Calculated properties

crystal, symmetry, theory, result, experiment
FrVOCl4, C2, r²SCAN+U+rVV10, conduction-band effective mass 6.00 m_0, -
Ba7Au5, No. 12, r2SCAN meta-GGA, Ba 5p orbital occupancy per atom 6.0; band center ε_5p − EF of occupied Ba states -14.44 eV; Au 5d orbital occupancy per atom 9.9; band center ε_5d − EF of occupied Au states -4.71 eV, -
C12H12Ag2CoN8, No. 114, r²SCAN+rVV10, energy above the hull (EAH) 195 meV per atom; crystal binding energy relative to isolated atoms 4.85 eV per atom; crystallographic density Dx 2.38 g cm⁻³, -
Zr2Ni2Ge, No. 127, r2SCAN meta-GGA, density of states at the Fermi level 0.45 per eV per atom, -
K2CaNpSe4, No. 10, r²SCAN+rVV10, formation energy -1.81 eV per atom, -
silver thioarsenite, No. 161, r²SCAN shifted to the HSE06 gap, ordinary refractive index at 589 nm 3.04; refractive index for 589 nm light polarised parallel to the c-axis 2.79, "refractive index 2.7728 (proustite, single crystal, at 1530 nm, in the basal plane, 293 K), refractive index 2.7391 (proustite, single crystal, at 632.8 nm, along c, 293 K)"
La2NiRh3Ga4, No. 115, r2SCAN meta-GGA, bulk resistivity times mean free path along the axis where the product is largest 28.9 ×10⁻¹⁶ Ω m²; transport spin polarization Pt 5 %, -
RaCa2(CO3)2F2, No. 63, r2SCAN meta-GGA, DOS effective mass md* of the conduction band 2.0 m_0; effective conduction band density of states (300 K) 7.3e+19 per cm³; energy of the next conduction band above the lowest one 0.34 eV; effective mass (holes) 4.4 m_0; valence-band density-of-states effective mass 6.2 m_0; valence band effective density of states Nv at 300 K 3.8e+20 per cm³, -
CsPbVI6, No. 1, HSE06 hybrid DFT, theoretical bandgap 1.77 eV, -
Tl2SrPuSe4, No. 10, r²SCAN+rVV10, magnitude of the spin contribution to the plutonium magnetic moment in the presence of SOC 4.09 Bohr magnetons, -
RbK4Ag3F12, No. 204, r2SCAN meta-GGA, formation energy -2.14 eV per atom, -
Pt7GaGe2Bi2, No. 139, r2SCAN meta-GGA, Ge 4s orbital occupancy per atom 1.5; band center ε_4s − EF of occupied Ge states -8.61 eV; Ge 4p orbital occupancy per atom 2.6; band center ε_4p − EF of occupied Ge states -3.41 eV; Bi 6s orbital occupancy per atom 1.8; band center ε_6s − EF of occupied Bi states -11.07 eV, -